Calculated properties

- Fe + Cs system (two neutral atoms in free space), lowest electronic state found, classical scattering, repulsive part of the potential, vs. center-of-mass energy: scalar-relativistic ωB97M-V (remark: not checked against measurements) σMT(E = 100 eV) 4.39 Å², σMT(E = 300 eV) 2.77 Å², σMT(E = 1000 eV) 1.52 Å², σMT(E = 3000 eV) 0.803 Å²
- Mg + Pd system (two neutral atoms in free space), lowest electronic state found, classical scattering, repulsive part of the potential, vs. center-of-mass energy: scalar-relativistic Hartree-Fock (remark: not checked against measurements) σMT(E = 100 eV) 3.58 Å², σMT(E = 300 eV) 2.13 Å², σMT(E = 1000 eV) 1.06 Å², σMT(E = 3000 eV) 0.503 Å²
- an isolated pair of neutral Be and Cd atoms, lowest electronic state found, classical scattering by the repulsive part of the potential, by centre-of-mass energy: scalar-relativistic r2SCAN (remark: not checked against measurements) σMT(E = 100 eV) 2.36 Å², σMT(E = 300 eV) 1.30 Å², σMT(E = 1000 eV) 0.566 Å², σMT(E = 3000 eV) 0.237 Å²
- Al + Fe system (two neutral atoms in free space), lowest electronic state found, classical scattering, repulsive part of the potential, vs. center-of-mass energy: scalar-relativistic PBE0 (remark: not checked against measurements) σMT(E = 100 eV) 2.88 Å², σMT(E = 300 eV) 1.70 Å², σMT(E = 1000 eV) 0.798 Å², σMT(E = 3000 eV) 0.364 Å²